At the r²SCAN level, a neutral vacancy on the vanadium sublattice (v_V) in O6 Sn1 V2 [P3̄1m] (27-site supercell) shows an electronic DOS in a window of about ±0.4 eV centered on the Fermi energy of 0.241 states/eV per atom, a spin polarization P close to the Fermi level of 67.38 %, a net spin magnetization integrated over the cell of 1 Bohr magnetons and a largest atomic spin magnetic moment of 0.376 Bohr magnetons.

At the r²SCAN+rVV10 level, Mo1 Pt4 [C2/m] shows an electronic DOS in a window of about ±0.4 eV centered on the Fermi energy of 0.858 states/eV per atom.